First-principles data

DFT-PBEsol predicts that FePt3B4 (Pm, No. 6) has a mean distance from the Pt site to its 7 nearest neighbours of 2.377 Å.